Q: What does PBE+D3(BJ) give for Hf3ZrS4Se4 (P3m1, trigonal)?
A: The lattice constant a is 7.329 Å, the lattice constant c is 5.914 Å, the density is 6.463 g/cm³, the mean distance to the nearest neighbour is 2.580 Å and the mean spacing of the layers is 5.914 Å.